Computed values

Task: estimate the r2SCAN result for SrCuIn6 (P4/mmm).
Answer: colour parameter L* 84, CIE a* 2, colour coordinate b* -3 and CIELAB chroma 4

Task: estimate the r²SCAN shifted to the HSE06 gap result for Zn2Ge2As3P (C2).
Answer: refractive index n for 589 nm light polarised almost normal to the a–b plane 4.12, refractive index nb at 589 nm 4.12 and refractive index at 589 nm in a direction 3° from the a axis 4.25

Task: estimate the r2SCAN result for Sr2ZnIrO6 (I4/m).
Answer: ΔE to next VB (same spin) 0.33 eV

Q: What does r²SCAN+U give for RbCrP2O7 (P21/c)?
A: The mean Rb Bader volume is 25.1 Å³, the mean Cr Bader volume is 7.7 Å³, the mean P Bader volume is 2.8 Å³ and the mean O Bader volume is 15.2 Å³.

Task: estimate the r²SCAN+U result for NaFe2(HPO4)(PO4) (P-1).
Answer: me* (9° from a*) 1.2 mₑ, electron m* at 20° relative to [01−1] 1.6 mₑ and conduction-band effective mass 23° off the ac-plane normal 2.2 mₑ

Task: estimate the r2SCAN result for CaZrRh2 (P4/mmm).
Answer: ε″ (interband, 3 eV) 9.6 and ε″ (interband, 5 eV) 11

Q: What does r2SCAN give for CuTi2S4 (R-3m)?
A: The spectral reflectance R(λ) at 450 nm is 35 %, the spectral reflectance R(λ) at 550 nm is 39 %, the spectral reflectance R(λ) at 633 nm is 39 % and the spectral reflectance R(λ) at 650 nm is 39 %.

Q: What does r2SCAN give for SrRhAs2 (Imm2)?
A: The unscreened Drude ħω_p is 3.04 eV, the lowest bare plasma energy over all polarisations is 1.33 eV, the position of the lowest plasmon resonance is 15.00 eV, the total solar absorptance of an opaque surface is 57 %, the T_lum (film thickness 10 nm) is 30 % and the width of the hyperbolic region is 0.12 eV.

Task: estimate the r²SCAN+rVV10 result for CuInGa4Te8 (P-42m).
Answer: splitting of the top two valence bands 0.00 eV

Task: estimate the r²SCAN+rVV10 result for Cu2HgGeTe2Se2 (C2).
Answer: 46 component of the elastic stiffness tensor in Voigt notation -0.3 GPa

Task: estimate the r2SCAN result for V5CrGa2 (I4/mmm).
Answer: small-sphere absorption in water over the 400–700 nm range 9.0 μm²/μm³ and small-sphere absorption in water over the 700–1350 nm range 3.1 μm²/μm³

Q: What does r2SCAN give for Sr2NiPdGa4 (Amm2)?
A: The calculated band gap is 0.00 eV.

Task: estimate the r2SCAN result for Sc2ZrAlN (P4/mmm).
Answer: calculated band gap 0.00 eV

Task: estimate the r²SCAN+rVV10 result for zinc indium selenide (ZnIn2Se4) (P-42m).
Answer: electron band mass 0.16 mₑ

Task: estimate the r2SCAN result for LaTaON2 (P21/c).
Answer: zz component of the La electric-field-gradient tensor in its principal axis system -12.0 ×10²¹ V/m², quadrupole asymmetry parameter for lanthanum 0.11, La quadrupolar coupling magnitude 60.0 MHz, highest pure quadrupole resonance frequency of lanthanum 12.8 MHz, zz component of the Ta electric-field-gradient tensor in its principal axis system -17.5 ×10²¹ V/m² and quadrupole asymmetry parameter for tantalum 0.05

Q: What does HSE06 give for Li2GaAlSi2O8·2H2O (P21)?
A: The calculated band gap is 6.41 eV.